Calculated properties

formula  space group  case  method  remark  result  measured
monoclinic HfO2  -  diffusion of O-site S via O vacancies, charge state +2  DFT (r2SCAN)  -  energy barrier for migration within the (1 0 0) plane 2.46 eV; 3D migration energy E_m (upper bound) 2.64 eV  -
ZrSiO4  I41/amd  In migration by the interstitial mechanism, zircon-type, charge +1  hybrid DFT (HSE06)  -  migration energy along [0 0 1] 0.19 eV  -
SnO2  -  Sn migration by the vacancy mechanism, rutile, charge -4  DFT (r2SCAN)  In 72 sites r2SCAN's value is 3.32 eV, so it may not be converged with the cell's size; not checked against measurements  hopping barrier ΔE_m for the second-shortest site-to-site jump (3.73 Å) 2.96 eV  -
Cu  Fm-3m  N migration by the interstitial mechanism, fcc  DFT (r2SCAN)  -  three-dimensional migration energy 1.06 eV  -
GaSb  -  Au migration by the interstitial mechanism, zinc-blende, charge +1  RPA+ on r²SCAN's orbitals  -  three-dimensional diffusion barrier 0.32 eV  -
4H-SiC  -  O_{i} migration, charge state 0  RPA+ on HSE06's orbitals  The program warned of gap_may_close; this method missed its lab check  (0 0 1) in-plane migration barrier 2.91 eV  -
zinc-blende ZnS  -  Ti_{i} migration, charge state +2, unpaired electrons: 2  DFT (r2SCAN)  -  three-dimensional migration energy 1.21 eV  -
Pt  Fm-3m  C migration by the interstitial mechanism, fcc  DFT (r2SCAN)  -  three-dimensional migration energy 1.17 eV  -
bixbyite Y2O3  -  C_{i} migration, charge state +4  hybrid DFT (HSE06)  -  three-dimensional migration energy 2.12 eV  -
BaCaV2O7  Pnma, no. 62  vacancy-mediated Ca self-diffusion, ion charge: 2, path: the easiest  HSE06 on a learned potential's paths  -  E_mig 1.40 eV  -
rutile TiO2  -  Ni_{i} migration, charge state +2, unpaired electrons: 2  hybrid DFT (HSE06)  By the program's test, r2SCAN's top is a crossing of two electronic states, and not a smooth saddle  migration energy along [0 0 1] 0.91 eV  -
wurtzite AlN  -  B_{i} migration, charge state +3  DFT (r2SCAN)  this method missed its lab check  (0 0 1) in-plane migration barrier 1.07 eV  -
diamond-cubic C  -  diffusion of C-site As via C vacancies, charge state -1  RPA+ on HSE06's orbitals  r2SCAN's barrier changed by -0.77 eV from the smaller supercell to the larger, so it may not be converged in the cell's size; r2SCAN's value in the smaller cell, where this and the later corrections are taken, differs from the larger cell's by 0.47 eV; HSE06's own value at that k-point differs by 0.67 eV from that with the cell's usual sampling, so the defect's levels disperse or its state differs; The program warned of gap_may_close; this method missed its lab check  three-dimensional diffusion barrier 8.64 eV  -
fcc Ag  -  diffusion of Ag-site Cu via Ag vacancies  DFT (r2SCAN)  -  three-dimensional migration energy 0.62 eV; energy at the top of the highest solute-atom jump 0.62 eV; activation energy for diffusion 1.47 eV; monovacancy formation energy 0.86 eV; vacancy–solute binding energy (positive values indicate attraction) 0.02 eV  Ag (Fm-3m): activation energy of diffusion = 2 eV (for Cu, dilute tracer)
Al2O3  -  Na migration by the interstitial mechanism, corundum, charge +1  RPA+ on HSE06's orbitals  this method missed its lab check  (0 0 1) in-plane migration barrier 2.79 eV  -
monoclinic ZrO2  -  Ar_{i} migration, charge state 0  hybrid DFT (HSE06)  -  energy barrier for migration within the (1 0 0) plane 2.25 eV  -
zinc-blende GaP  -  diffusion of Ga-site Y via Ga vacancies, charge state -3  DFT (r2SCAN)  -  three-dimensional migration energy 2.54 eV  -
GaN  P63mc  In migration by the interstitial mechanism, wurtzite, charge +3  hybrid DFT (HSE06)  In r2SCAN a form with the displaced host atom further from the guest, or the host further rearranged, lies up to 0.3 eV below the lowest compact form  energy barrier for migration within the (0 0 1) plane 1.07 eV  -
BN  -  Ag migration by the interstitial mechanism, zinc-blende, charge 0, unpaired electrons: 1  RPA+ on r²SCAN's orbitals  The program warned of lost_moment; this method missed its lab check  three-dimensional diffusion barrier 2.80 eV  -
β-Ga2O3  -  diffusion of Ga-site Sc via Ga vacancies, charge state -3  RPA+ on HSE06's orbitals  r2SCAN's barrier changed by -0.47 eV from the smaller supercell to the larger, so it may not be converged in the cell's size; r2SCAN's value in the smaller cell, where this and the later corrections are taken, differs from the larger cell's by 0.47 eV; this method missed its lab check  migration energy along the [0 1 0] direction 1.97 eV  -
rhombohedral YOF  -  He_{i} migration, charge state 0  hybrid DFT (HSE06)  -  energy barrier for migration within the (0 0 1) plane 1.75 eV  -
Li3NbO4  I-43m  Li migration by the vacancy mechanism, charge: 1, path: the easiest  r²SCAN on a learned potential's paths  -  E_mig 0.54 eV  -
TiN  Fm-3m  Ag migration by the vacancy mechanism, rock-salt, on Ti's site, paired with a vacancy of Ti  DFT (r2SCAN)  -  three-dimensional migration energy 3.33 eV; energy at the top of the highest solute-atom jump 0.56 eV  -
CsCl-type CsCl  -  vacancy-mediated Cl self-diffusion, charge state +1  RPA+ on r²SCAN's orbitals  not checked against measurements  migration energy for a single jump over the shortest distance (4.14 Å) 0.35 eV  -